GeHfO3 (Pm-3m) / vdW-DF-cx / shear modulus (Hill average): 80.19 GPa / Young's modulus (Hill average): 209.5 GPa / elastic constant C11: 373.1 GPa / elastic constant C12: 83.71 GPa / elastic constant C44: 52.82 GPa
ordered Ba0.5Sr0.5CrO3 (Fm-3m) / PET-OMat-S (machine-learned potential) (remark: not the ground state) / shear modulus (Hill average): 64.50 GPa / Young's modulus (Hill average): 168.9 GPa / elastic constant C11: 183.9 GPa / elastic constant C12: 129.4 GPa / elastic constant C44: 113.4 GPa / Poisson's ratio (Hill average): 0.309
MgSnAs2 (P3m1) / SevenNet-l3i5 (machine-learned potential) / shear modulus (Hill average): 14.31 GPa / Young's modulus (Hill average): 38.74 GPa / elastic constant C11: 68.03 GPa / elastic constant C12: 38.75 GPa / elastic constant C13: 29.60 GPa / elastic constant C33: 67.06 GPa
LiAgCl2 (R-3m) / PET-MAD-S 1.6 (machine-learned potential) / shear modulus (Hill average): 14.42 GPa / Young's modulus (Hill average): 38.53 GPa / elastic constant C11: 54.85 GPa / elastic constant C12: 26.30 GPa / elastic constant C13: 31.79 GPa / elastic constant C33: 66.16 GPa
Zn2Cd2O3S (P4/mmm) / MACE-MPA-0 (machine-learned potential) / shear modulus (Hill average): 37.20 GPa / Young's modulus (Hill average): 99.26 GPa / elastic constant C11: 189.0 GPa / elastic constant C12: 71.21 GPa / elastic constant C13: 65.44 GPa / elastic constant C33: 130.8 GPa
Mo3N2 (R3m) / PET-OMat-S (machine-learned potential) / shear modulus (Hill average): 67.35 GPa / Young's modulus (Hill average): 187.8 GPa / elastic constant C11: 414.8 GPa / elastic constant C12: 218.6 GPa / elastic constant C13: 252.4 GPa / elastic constant C33: 394.8 GPa
Ba2CoWO6 (Fm-3m) / MACE-MPA-0 (machine-learned potential) / shear modulus (Hill average): 33.25 GPa / Young's modulus (Hill average): 91.09 GPa / elastic constant C11: 132.2 GPa / elastic constant C12: 108.6 GPa / elastic constant C44: 64.45 GPa / Poisson's ratio (Hill average): 0.370
Co6Ge2Si (P-6) / PET-OMat-S (machine-learned potential) / shear modulus (Hill average): 84.89 GPa / Young's modulus (Hill average): 220.3 GPa / elastic constant C11: 307.8 GPa / elastic constant C12: 157.8 GPa / elastic constant C13: 114.5 GPa / elastic constant C33: 257.2 GPa
Ca3Ag3PAs2 (P-6) / PBEsol (remark: doubtful) / shear modulus (Hill average): 44.11 GPa / Young's modulus (Hill average): 110.1 GPa / elastic constant C11: 127.0 GPa / elastic constant C12: 40.56 GPa / elastic constant C13: 48.22 GPa / elastic constant C33: 129.5 GPa
Ga4PN3 (P-43m) / GFN1-xTB (tight binding) / shear modulus (Hill average): 44.58 GPa / Young's modulus (Hill average): 113.9 GPa / elastic constant C11: 127.5 GPa / elastic constant C12: 63.85 GPa / elastic constant C44: 55.89 GPa / Poisson's ratio (Hill average): 0.277
columbium / CHGNet 0.3.0 (machine-learned potential) / shear modulus (Hill average): 9.69 GPa / Young's modulus (Hill average): 28.37 GPa / elastic constant C11: 163.4 GPa / elastic constant C12: 115.9 GPa / elastic constant C44: 4.78 GPa / Poisson's ratio (Hill average): 0.464; vs experiment: shear modulus = 38 GPa (bcc), Young's modulus = 105 GPa (bcc), C11 = 240.2 GPa (bcc, single crystal, 298 K), C12 = 139 GPa (bcc, single crystal), C44 = 29.4 GPa (single crystal, ultrasonic), Poisson's ratio = 0.38 (annealed)
MoSn3S8 (R-3m) / PET-OMat-S (machine-learned potential) (remark: not the ground state) / shear modulus (Hill average): 22.18 GPa / Young's modulus (Hill average): 54.33 GPa / elastic constant C11: 58.37 GPa / elastic constant C12: 17.57 GPa / elastic constant C13: 15.96 GPa / elastic constant C33: 83.56 GPa